[PW91] Hf2CSn MAX phase, point defect O_i^×, 32-atom supercell: mean density of states in a window of roughly ±0.4 eV centred on EF = 0.347 states/eV per atom
[DFT-PBEsol] rutile MgF2 in P42/mnm, (001) surface, 7.6 Å film: calculated minimum vertical band gap = 6.029 eV [experiment: bulk MgF2 (P42/mnm): band gap = 12.2 eV]